Computed values

Calculations on Mg₄SSeTe₂ (No. 44) with PBE yield a mean electron effective mass of 0.27 m_e.

Calculations on K₄SnS₄ (No. 215) with PBE yield a mean electron effective mass of 0.42 m_e.

Calculations on GeS₂ (germanium disulfide) (No. 72) (+2.4% biaxial strain in (001), no Poisson relaxation) with rVV10 yield a mean electron effective mass of 0.65 m_e.

Calculations on CuGaSSe (Pmm2) with r2SCAN yield a mean electron effective mass of 0.12 m_e.

Calculations on ScAlO₃ (scandium aluminate) (No. 167) (under 5 GPa) with r2SCAN yield a mean electron effective mass of 2.24 m_e.

Calculations on Li₂Sr₆SbAsO₁₂ (No. 148) ((112̄0) plane strained biaxially by -1.6%) with r2SCAN+SOC yield a mean electron effective mass of 0.46 m_e.

With PBEsol, we obtain for Ge₅SiN₈ (No. 6) ((100) plane strained biaxially by +2%) a mean electron effective mass of 0.27 m_e.

With r2SCAN, we obtain for SiGe (R3m) a mean electron effective mass of 0.25 m_e.

Calculations on chalcopyrite zinc silicon arsenide (No. 122) with mBJ yield a mean electron effective mass of 0.38 m_e.

With PBE, we obtain for Sc₂Ge₂O₅ (No. 164) a mean electron effective mass of 0.61 m_e.

With vdW-DF-cx, we obtain for BiInO₂S (No. 107) (remark: doubtful: the gap is so narrow that the bands may be inverted) a mean electron effective mass of 0.54 m_e.

Calculations on ZnTiMoO6 (Cm) with RPBE (remark: doubtful) yield a mean electron effective mass of 2.63 m_e.

Calculations on Sn₂GeSiO₈ (No. 82) with PBEsol yield a mean electron effective mass of 0.21 m_e.

Calculations on SnWO₅ (No. 26) (+2% axial strain along [001] at fixed cross-section) with r2SCAN yield a mean electron effective mass of 1.45 m_e.

With PBEsol, we obtain for cubic cesium antimonide (under 0.5 GPa) (remark: doubtful) a mean electron effective mass of 0.27 m_e.

Calculations on HfSn₂SiO₈ (No. 47) ((001) plane strained biaxially by -2%) with rSCAN yield a mean electron effective mass of 0.35 m_e.

With PBE, we obtain for Na₃HF₂ (No. 12) (uniaxial [100] strain of -1.6%) a mean electron effective mass of 1.02 m_e.

Calculations on 6H-silicon carbide with GFN1-xTB (tight binding) yield a mean electron effective mass of 0.60 m_e. Measurements on SiC (P63mc) find an electron mass of 0.69 m_e (6H).

With PBEsol, we obtain for Pb₂ZrSnO₆ (No. 123) a mean electron effective mass of 0.28 m_e.

With PBEsol, we obtain for HfSnO₄ (No. 11) ((010) plane strained biaxially by +0.5%) a mean electron effective mass of 0.41 m_e.

Calculations on BaSrF4 (P4/mmm) with PBEsol+SOC yield a mean electron effective mass of 0.53 m_e.

Calculations on Sr₂AlNbO₆ (strontium aluminum niobate) (No. 123) with PBEsol (remark: doubtful) yield a mean electron effective mass of 0.40 m_e.

Calculations on Rb₂LiBiCl₆ (No. 123) with revPBE yield a mean electron effective mass of 0.22 m_e.

With PBEsol, we obtain for CuBS₂ (No. 122) ((001) plane strained biaxially by -2.4%) (remark: doubtful) a mean electron effective mass of 0.46 m_e.

Calculations on SnSiO₄ (No. 20) with PBEsol yield a mean electron effective mass of 0.53 m_e.

With LDA, we obtain for Cs3IBr2 (P-6m2) a mean electron effective mass of 0.33 m_e.

Calculations on AlBN₂ (No. 187) (under 6 GPa) with LDA (VWN) yield a mean electron effective mass of 0.52 m_e.

With PBEsol, we obtain for CaTi2SnO6 (P4/mmm) (remark: doubtful) a mean electron effective mass of 0.59 m_e.

With PBE+D4, we obtain for Cd₄SbB₃O₁₀ (No. 8) a mean electron effective mass of 0.91 m_e.

With GLLB-SC, we obtain for KMgSb (P4/nmm) a mean electron effective mass of 0.31 m_e.

With r2SCAN+rVV10, we obtain for WMoO4 (Cm) (at 3 GPa) (remark: doubtful) a mean electron effective mass of 0.64 m_e.

With r2SCAN, we obtain for PbZnO₂ (No. 99) a mean electron effective mass of 0.71 m_e.